HSE06-D3(BJ)//r2SCAN+rVV10 run on amorphous TiO2 with 4.1 OH per nm², reaction O-H* + HfCl4 → O-HfCl3* + HCl, 1.46 nm² cell (remark: not checked against measurements; one patch of a glass that a learned potential made) finished: ΔEr for forming the adsorbed products from the non-interacting reactants = -1.86 eV, ΔE_rxn (separated reactants → separated products) = -1.35 eV, ΔE_des (gaseous product) = 0.50 eV
r2SCAN run on In-Ga-Zn oxide (amorphous, 2:1:1 metal atomic ratio), O atom (bonded to 2 In, 1 Ga and 1 Zn; to 1 In, 1 Ga and 1 Zn without the defect; 3.90 Å from the defect) at interstitial H (charge +1; as a hydroxyl; nearest metals Zn at 2.5 Å, In at 2.6 Å, In at 2.7 Å, In at 2.9 Å and In at 3.2 Å) (remark: not checked against measurements; a learned potential made the glass; without the cell's charged background, about 0.2 eV higher per unit of positive charge; with the core hole its sign may differ) finished: initial-state chemical shift of the O 1s binding energy from its mean in the defect-free film = 0.30 eV, initial-state O 1s core-level binding energy shift relative to the same atom in the defect-free structure = 0.06 eV
transition-state theory on optB88-vdW//r2SCAN+rVV10 (no better than guessing on published processes) run on adsorbate-free TiN(100) paired with non-crystalline SiO₂ bearing 4.1 OH per square nanometre, initial uptake of MoCl5 after the inhibitor butanal (100 Pa; a layer with a one-molecule gap in each cell wherever it stays), P_prec = 10 Pa (remark: r2SCAN+rVV10 missed its lab check on sticking probabilities; first steps on ideal surfaces, not a film's selectivity; one patch of a glass that a learned potential made; the slab has a lower form; this approach missed its lab check on selectivity; uptake on SiO2 may be too low; uptake on TiN(100) may be too high) finished: log₁₀ of the uptake-rate ratio of TiN(100) to SiO₂ at 250 °C = 0.0, log₁₀ of the uptake-rate ratio of TiN(100) to SiO₂ at 400 °C = 0.4, log₁₀ of the uptake-rate ratio of TiN(100) to SiO₂ at 550 °C = 0.2
rev-vdW-DF2//r2SCAN+rVV10 run on initially bare NiAl(110), after adsorbing 17.3 Cl per nm², removal of one surface atom as Ni(g), 0.92 nm² cell (remark: not checked against measurements; a rebuilt layer, which a real surface needn't reach; an upper bound; r2SCAN+rVV10's magnetism here may be an artefact) finished: minimum removal energy over the sites sampled, any ligands coming from the surface = 4.82 eV
ωB97M-V//ωB97X-D3(BJ) run on gaseous SiBr(NMe2), name: bromo(dimethylamido)silicon finished: Si 3s character of the orbital vacated on vertical ionization = 32 %, Si 3p character of the orbital vacated on vertical ionization = 30 %, Br 4p character of the orbital vacated on vertical ionization = 27 %, RMS radius of the vertically ionized orbital = 1.9 Å
r2SCAN + Boltzmann transport with a constant relaxation time run on Ti2SnC MAX phase (space group P63/mmc), r2SCAN structure (remark: this method missed its lab check on Hall coefficients for a constant mean free path; so anisotropic that a polycrystal's value can lie far from the mean) finished: low-field ordinary Hall constant at 295 K for a field applied along the a direction (positive if hole-like) = -4.01 ×10⁻¹⁰ m³/C, low-field ordinary Hall coefficient RH at 295 K for B ∥ c = -1.26 ×10⁻¹⁰ m³/C, orientationally averaged weak-field ordinary Hall coefficient at 295 K = -3.09 ×10⁻¹⁰ m³/C
ωB97M(2)//PBE0-D3(BJ) run on gas-phase reaction LaCp3(PH3) → LaCp3 + PH3 (remark: not checked against measurements) finished: bond dissociation enthalpy (BDE) at 298 K = 50.7 kJ/mol
r2SCAN+rVV10 run on MeOH adsorbed on bare α-MoO3(010), non-dissociative adsorption, θ = 0.77 nm⁻² finished: adsorption energy E_ads (negative = exothermic) = -0.42 eV
optB88-vdW//rev-vdW-DF2 run on PtBr3 (space group R-3) (remark: not checked against measurements) finished: E_f (from solid Pt and Br₂ gas) = -0.54 eV/atom
r2SCAN+rVV10 run on layered hexagonal (held flat) Al0.75Sc0.25N with Ga on 8.33% of the cation sites, clamped to the wurtzite phase's (0001) plane at +1% biaxial strain, one quasi-random Al32Sc12Ga4N48 cell finished: ECN(N) = 3.7, mean bond length at N sites = 1.910 Å
PBEsol run on Cu (space group Fm-3m), B step (close-packed, with a triangular microfacet) on the (111) surface, unreconstructed, one layer high, from the vicinal (221) surface with terraces 7.3 Å wide, for the Cu atom with 7 neighbours within 3.03 Å finished: atomic shift from the bulk-truncated position perpendicular to the vicinal plane (positive toward the vacuum) = -0.13 Å, average bond length change relative to bulk = -1.8 %, centre of the occupied d band (εd − EF) = -2.44 eV
RPBE//rev-vdW-DF2 run on reaction cyclo[CH(Si)CHCHCHCH]* → (Cp)* + Si* on Si-terminated Mo3Si(110) finished: forward activation barrier from the adsorbed reactant = 0.44 eV
PBE0-D3(BJ)/SMD//B3LYP-D4 run on aqueous cleavage of the P-O bond of [PH(O)2-OCH2CH3]⁻ by OH⁻, plus 3 explicit H2O, etchant conc. 1 M, proceeding associatively (remark: this method missed its lab check; the change with temperature is unreliable; continuum solvation is poor at so high a charge) finished: log10 of the reaction rate per bond in 1/s from the Eyring equation at 80 °C with 1 M etchant = -6.6
r2SCAN+rVV10 run on AlN (wurtzite), Gd content 16.7% of cation sites, (0001) film, in-plane biaxial strain -2%, a single quasi-random Al₄₀Gd₈N₄₈ configuration finished: ECN(Al) = 4.0, mean bond length at Al sites = 1.892 Å, ECN(Gd) = 4.0, mean bond length at Gd sites = 2.218 Å, ECN(N) = 3.6, mean bond length at N sites = 1.906 Å
transition-state theory on r2SCAN+rVV10 run on OH-terminated amorphous SiO₂ (4.1 OH nm⁻²), bis(cyclopentadienyl)ruthenium adsorbed on a full inhibitor layer of trimethoxy(propyl)silane (bound by Si(nPr)(OMe)3 + H* → SiC5H13O2* + CH4O; 2.8 per nm²), supercell area 1.45 nm², p_gas = 10 Pa (remark: not checked against measurements; one patch of a glass that a learned potential made; the slab has a lower form; with estimated vibrations) finished: log10 θ_mol,eq (fractional, non-reactive) at 250 °C = -8.3
binary-encounter-Bethe (BEB) theory on Hartree-Fock orbitals with an ωB97M-V threshold run on gaseous BH2(OSiMe3), name: (trimethylsiloxy)borane (remark: not checked against measurements) finished: electron collisional ionisation rate coefficient in a Maxwellian plasma with kT_e = 2 eV = 2e-16 m³/s, electron collisional ionisation rate coefficient in a Maxwellian plasma with kT_e = 3 eV = 2e-15 m³/s, electron collisional ionisation rate coefficient in a Maxwellian plasma with kT_e = 5 eV = 1.6e-14 m³/s, electron collisional ionisation rate coefficient in a Maxwellian plasma with kT_e = 10 eV = 9.5e-14 m³/s